Sr2Sc2Sb2S in I4/mmm | r²SCAN | Curie temperature 110 K | T_MF 152 K | Θ_CW 152 K | spin stiffness D 390 meV Å² | exchange stiffness constant 0.98 pJ/m